When substitutional Nb on the Zr site adjacent to substitutional Sc on the Zr site in monoclinic ZrO2 (charge -1, spin 1/2, about C1 symmetry, nucleus: Nb with 7 O at 1.96 to 2.31 Å, part of the defect and with the most spin) is calculated with DFT-HSE06 (remark: not checked against measurements), the ⁹³Nb quadrupole coupling constant e²Qq/h is 123 MHz and the quadrupole asymmetry parameter is 0.29.